First-principles data

C, Br migration by the interstitial mechanism, diamond-cubic, charge +1 / RPA+ on r2SCAN's orbitals (remark: not checked against measurements) / ΔEm for three-dimensional migration: 5.41 eV
beta-Ca2SiO4 (space group P21/c), Nd on Ca's site, site 4e at 0.02 0.0 0.3 / r2SCAN with HSE06 band edges / FWHM at 300 K of the luminescence from hole capture by a centre of charge 0: 0.76 eV
fluorite-type calcium difluoride, interstitial Cu diffusion, charge state +1 / CCSD(T) embedded in RPA+ (remark: r2SCAN's value in the smaller cell, where this and the later corrections are taken, differs from the larger cell's by 0.27 eV; this method missed its lab check) / ΔEm for three-dimensional migration: 1.63 eV
SrAl2Si2 (strontium aluminum silicide) (space group #164), (10-10) surface plane, terminated by AlSi over AlSi / r²SCAN / work function Φ: 5.18 eV
monoclinic zirconium(IV) oxide (space group #14), complex formed by a Zr vacancy defect and Zr-site Ge / r²SCAN (remark: Ge_Zr–v_Zr(-6) may not be converged) / metastable (5-/6-) thermodynamic transition level above the valence band edge: 3.64 eV
breyite (monocalcium silicate), Si vacancy defect, site 2i at 0.27 0.77 0.98 / r2SCAN with HSE06 band edges (remark: further charges may be stable) / (-/2-) thermodynamic transition level above the valence band edge: 3.66 eV / (-/2-) thermodynamic transition level below the conduction band edge: 2.93 eV / (2-/3-) thermodynamic transition level above the valence band edge: 4.13 eV / (2-/3-) thermodynamic transition level below the conduction band edge: 2.47 eV / (3-/4-) thermodynamic transition level above the valence band edge: 4.31 eV / (3-/4-) thermodynamic transition level below the conduction band edge: 2.28 eV
diamond-cubic germanium (space group #227), complex formed by a substitutional Bi dopant and a substitutional As dopant / HSE / metastable (2+/+) thermodynamic transition level above the valence band edge: 0.43 eV / metastable (2+/+) thermodynamic transition level below the conduction band edge: 0.32 eV / metastable (+/0) thermodynamic transition level above the valence band edge: 0.20 eV / metastable (+/0) thermodynamic transition level below the conduction band edge: 0.54 eV
BaCuS3 (barium copper sulfide) (space group #4), (100) surface plane, terminated by S over Ba / r2SCAN+rVV10 / perpendicular relaxation of the outermost sulfur atoms away from the slab's central plane: -0.03 Å
TiMoCu intermetallic (space group #129), (100) surface plane, terminated by half a plane of TiMoCu over TiMoCu / r²SCAN / perpendicular relaxation of the outermost titanium atoms away from the slab's central plane: -0.16 Å / perpendicular relaxation of the outermost molybdenum atoms away from the slab's central plane: -0.16 Å / perpendicular relaxation of the outermost copper atoms away from the slab's central plane: -0.09 Å
Nb12WO33 (niobium tungsten oxide) (space group #5), (001) surface plane, terminated by half a plane of O over O and Nb / r²SCAN / occupied surface-state energy relative to the VBM: 2.16 eV / average surface stress (fxx + fyy)/2 (positive in tension): 1.7 N/m
zirconium(IV) silicate (space group #141), complex formed by Si-site Al and Si-site Al / HSE / metastable (0/-) thermodynamic transition level above the valence band edge: 1.43 eV / metastable (0/-) thermodynamic transition level below the conduction band edge: 5.02 eV / metastable (-/2-) thermodynamic transition level above the valence band edge: 0.88 eV / metastable (-/2-) thermodynamic transition level below the conduction band edge: 5.57 eV
Ba3Si2B6O16 (space group #2), Si-site Al / HSE (remark: further charges may be stable) / (0/-) thermodynamic transition level above the valence band edge: 0.74 eV / (0/-) thermodynamic transition level below the conduction band edge: 6.64 eV
C2H7N4NaO2(011) slab (space group #62), terminated by H over H3N, from the bulk band edges / HSE / CBM depth below vacuum: 0.54 eV
MgSnF4 (magnesium tin fluoride) (space group #5) / r2SCAN+rVV10 / electron affinity of the monolayer: 1.33 eV / layer height h from lowest to highest nucleus: 4.80 Å / interlayer distance in the bulk crystal: 6.20 Å / shortest interatomic distance between layers: 2.59 Å
YMg10Ag2 intermetallic (space group #69), (010) surface plane, terminated by 2 Mg over 2 Mg and 2 Ag / r²SCAN / work function Φ: 3.53 eV
3C-carborundum (space group #216), C-site O / HSE (remark: shallow levels aren't counted) / most positive stable charge state: 2 e / most negative thermodynamically stable charge state: 0 e
C8H6CdClN3O3S (space group P21) / r2SCAN+rVV10 / minimum carbon–hydrogen bond distance d_min: 1.08 Å / minimum carbon–nitrogen bond distance d_min: 1.31 Å / nearest-neighbour spacing d(C–C): 1.39 Å / minimum oxygen–sulfur bond distance d_min: 1.45 Å / minimum cadmium–nitrogen bond distance d_min: 2.32 Å / minimum cadmium–chlorine bond distance d_min: 2.56 Å
nickel(II) chromate(110) slab (space group #63), terminated by O over Cr and 2 O / r2SCAN+U / local magnetic moment of the topmost Ni atoms: 1.63 Bohr magnetons
Ba2TiS4 (barium titanium sulfide) (space group #62), Ti-site Ta / r2SCAN+rVV10 with HSE06 band edges (remark: further charges may be stable) / number of unpaired spins in charge state +1: 0.00 / number of unpaired spins in charge state 0: 1
Ni0.5Co0.5TiO3 (space group R-3), random alloy / r2SCAN+U / enthalpy of mixing: 1.0 meV per atom / interaction parameter of mixing Ω_mix: 0.021 eV per shared site / net spin magnetic moment per atom: 0.00 μB per atom / density: 5.02 g/cc / relative volume deviation from Vegard's law: 0.0 %
skutterudite CeRu4P12(211) slab, terminated by half a plane of P over P and CeRu2, from the bulk band edges / r²SCAN / ionization potential (IP): 4.42 eV
lithium metaarsenate(100) slab (space group #15), terminated by half a plane of Li over O, from the bulk band edges / HSE / CBM depth below vacuum: 2.12 eV
Ti4InGaN2 (titanium indium gallium nitride) (space group #187), (0001) surface plane, terminated by half a plane of In over Ti / r²SCAN / surface energy: 1.79 J/m^2
Cs5Nb2S4Cl9 (space group Immm), Cs vacancy, site 2a at 0 0 0 / r2SCAN+rVV10 with HSE06 band edges (remark: further charges may be stable) / number of unpaired spins in charge state 0: 1 / number of unpaired spins in charge state -1: 0.00
zinc diselenite (space group #60), Zn interstitial / r2SCAN with HSE06 band edges (remark: further charges may be stable) / (2+/0) thermodynamic transition level above the valence band edge: 2.13 eV / (2+/0) thermodynamic transition level below the conduction band edge: 2.28 eV
Ba3Sn2 (space group P43212), N on Sn's site, in the growth that favours it most / r2SCAN with HSE06 band edges / midgap formation energy: 2.21 eV
Ni0.25Zn0.75Pt (space group P4/mmm), random alloy / r²SCAN / mean atomic volume: 13.9 A^3/atom
Mg2Pd3Cu intermetallic (space group #164), (11-20) surface plane, terminated by Mg2Pd3Cu over Mg2Pd3Cu / r²SCAN / perpendicular relaxation of the outermost palladium atoms away from the slab's central plane: -0.12 Å / perpendicular relaxation of the outermost copper atoms away from the slab's central plane: -0.08 Å / perpendicular relaxation of the outermost magnesium atoms away from the slab's central plane: 0.15 Å
α-aluminum(III) oxide (space group #167), Si in an interstitial position, in the growth that favours it most / r2SCAN with HSE06 band edges / formation energy in the +4 charge state with the Fermi level at the valence band maximum: -9.68 eV / formation energy in the -1 charge state with the Fermi level at the valence band maximum: 19.16 eV / formation energy in the -2 charge state with the Fermi level at the valence band maximum: 25.34 eV / formation energy in the -3 charge state with the Fermi level at the valence band maximum: 34.03 eV / formation energy in the -4 charge state with the Fermi level at the valence band maximum: 41.51 eV
CuNbO3F (space group #2) / r²SCAN / energy above the convex hull: 27 meV per atom / cohesive energy: 5.58 eV/atom / density: 4.95 g/cc
C15 GdAl2(111) slab, terminated by half a plane of Gd over Al and, on the other side, terminated by half a plane of Gd over 3 Al / r²SCAN / γ_avg: 1.41 J/m^2 / directionally averaged mean tensile surface stress f: 1.3 N/m
Nb2Pd3Se8 (space group Pbam), Nb on Pd's site, site 4g at 0.14 0.28 0, in the growth that favours it most / r2SCAN with HSE06 band edges / formation energy in the +2 charge state with the Fermi level at the valence band maximum: 0.08 eV / formation energy in the +1 charge state with the Fermi level at the valence band maximum: 0.16 eV / formation energy in the 0 charge state with the Fermi level at the valence band maximum: 1.07 eV / formation energy in the -1 charge state with the Fermi level at the valence band maximum: 2.35 eV